crystal, space group, functional, result
ErHPo, "P-6m2, no. 187", DFT-r2SCAN, nearest-neighbour bond length d(Er–H) 2.32 Å; nearest-neighbour bond length d(Er–Po) 3.17 Å
Cu2MgSe2, "R-3m, no. 166", DFT-r2SCAN, copper 3d occupation number per atom 9.8; mean energy of the filled copper 3d states measured from the valence band edge -2.12 eV; selenium 4p occupation number per atom 5.1; mean energy of the filled selenium 4p states measured from the valence band edge -3.78 eV
Ti2GaAl6, C2/m, DFT-r2SCAN, resistivity–mean free path product along the worst axis 33.6 ×10⁻¹⁶ Ω m²
LaIrCuGe2, "I-4m2, no. 119", DFT-r2SCAN, copper 3d occupation number per atom 9.7; centroid of the occupied Cu 3d PDOS (E_F = 0) -3.42 eV; germanium 4s occupation number per atom 1.4; centroid of the occupied Ge 4s PDOS (E_F = 0) -9.29 eV; germanium 4p occupation number per atom 2.9; centroid of the occupied Ge 4p PDOS (E_F = 0) -3.58 eV
Co3(N2H4)2(N3)6, "P2_1/c, no. 14", DFT-HSE06, calculated band gap E_g 3.4 eV
Pd5Cu2Bi, "I4/mmm, no. 139", DFT-r2SCAN, ΔH_f -0.2 eV per atom
K3ScCr2Se6, "C2/m, no. 12", DFT-r2SCAN, nearest-neighbour bond length d(Cr–Se) 2.60 Å; nearest-neighbour bond length d(Sc–Se) 2.71 Å; nearest-neighbour bond length d(K–Se) 3.19 Å
Ba3In2O5F2, "I4/mmm, no. 139", DFT-r2SCAN, electron band mass 0.36 m_e